DFT (PBEsol) predicts that L10 CuNi has a lattice parameter along the a axis of 2.464 Å, a c lattice constant of 3.546 Å, a D_calc of 9.430 g/cc and an average nearest-neighbor distance of 2.464 Å. r²SCAN+rVV10 gives AlBNAs (Pmm2) a computed E_gap of 0.00 eV. DFT (PBE) gives Hg5S3SeTe (R3m) an enthalpy of formation of -0.29 eV per atom. r2SCAN meta-GGA predicts that marcasite-type RuAs2 (Pnnm) (+3% biaxial strain in the (001) plane, other dimensions held) has a conduction-band effective mass of 0.76 m₀.